First-principles data

* amorphous In-Ga-Zn-O (In:Ga:Zn = 1:1:2), Zn atom (bonded to 4 O at 1.95 to 2.00 Å), defect-free, melt-quenched sample 6: r²SCAN (remark: such values missed their lab check; a learned potential made the glass) quadrupole coupling C_Q of ⁶⁷Zn -5.8 MHz, field-gradient asymmetry η 0.73
* reaction Ru(PhEt)(chd)* → Ru(cyclo[C(CHCH3)CHCHCHCHCH])(chd)* + H* on Ru(0001) precovered with 7.5 NH per nm², 1.59 nm² cell, PhEt: ethylbenzene, chd: 1,3-cyclohexadiene: harmonic transition-state theory on r2SCAN+rVV10//rev-vdW-DF2 (remark: the same calculation in rev-vdW-DF2 missed its lab check on clean surfaces' barriers; may be too fast, as any rise to the separated fragments isn't counted) log10 of the forward rate constant in s⁻¹ (200 °C) 11.9, log10 of the forward rate constant in s⁻¹ (300 °C) 12.0, log10 of the forward rate constant in s⁻¹ (400 °C) 12.1
* TeEt2 adsorbed on α-cristobalite SiO2(101) with 4.9 single silanols per nm², intact molecule, surface coverage 0.61 nm^-2: rev-vdW-DF2//r2SCAN+rVV10 (remark: the same calculation in r2SCAN+rVV10 missed its lab check) adsorption energy (negative if bound) -0.67 eV
* free pair of neutral argon and potassium atoms, lowest state identified, atoms colliding head-on, vs. initial relative kinetic energy: scalar-relativistic PBE0 (remark: not checked against measurements) distance of closest approach (at 1000 eV) 0.462 Å, distance of closest approach (at 3000 eV) 0.2987 Å